First-principles data

Q: What does PBEsol+DMFT at 600 K with no U on the anions and a fixed double counting, paramagnetic give for CuFeO3 [R-3, rhombohedral] (double counting: fixed, bands: pbesol, kelvin: 600, wavelength: 633) (remark: as a metal, which may be false)?
A: The lowest plasmon energy (DMFT, best-conducting or mean polarization) is 6.42 eV.